DFT results

According to harmonic transition-state theory on optB88-vdW//rev-vdW-DF2, conversion of surface-bound cyclo[CCHCH(O)CHCH] to cyclo[CCCHCH(O)CH] by O adatoms, with OH* as co-product, on Rh(100) (remark: the same calculation in rev-vdW-DF2 missed its lab check on barriers) has a log10 k_fwd (s⁻¹ per site, unit coverages) at 200 °C of 0.7, a log10 k_fwd (s⁻¹ per site, unit coverages) at 300 °C of 2.8, a log10 k_fwd (s⁻¹ per site, unit coverages) at 400 °C of 4.3 and a log10 of the reverse rate constant in s⁻¹ at 300 °C, per site at unit coverages of 3.9.
According to harmonic transition-state theory on optB88-vdW//rev-vdW-DF2, the reaction Ir(cyclo[CCH2CH2CHCHCH2CH2CH])(MeCp)* → Ir(MeCp)* + cyclo[CCH2CH2CHCHCH2CH2CH]* on Ir(111) precovered with 3.7 N per nm² (1.61 nm² cell) (remark: the same calculation in rev-vdW-DF2 missed its lab check on clean surfaces' barriers; an adsorbate's ring lies on the surface, and has nearly left its metal; DFT didn't follow the whole path) has a log10 of the rate constant of the forward reaction in s⁻¹ at 200 °C of -5.4, a log10 of the rate constant of the forward reaction in s⁻¹ at 300 °C of -2.0 and a log10 of the rate constant of the forward reaction in s⁻¹ at 400 °C of 0.3.
According to harmonic transition-state theory on RPBE//rev-vdW-DF2, the elementary step MoO2Br2* → MoO2Br* + Br* on B-covered Mo(110) with 23.2 preadsorbed B atoms per nm² (in-plane cell area 1.12 nm²) (remark: a ligand has nearly left the adsorbed molecule; the saddle has no imaginary mode on a rigid slab; may be too fast, as any rise to the separated fragments isn't counted) has a log10 of the rate constant of the forward reaction in s⁻¹ at 200 °C of 11.4, a log10 of the rate constant of the forward reaction in s⁻¹ at 300 °C of 11.5 and a log10 of the rate constant of the forward reaction in s⁻¹ at 400 °C of 11.7.